Computed values

r²SCAN predicts that the AgCd2AlS4 (101) surface in I-42m, #121 (remark: may be polar) has a surface energy of 0.69 J/m².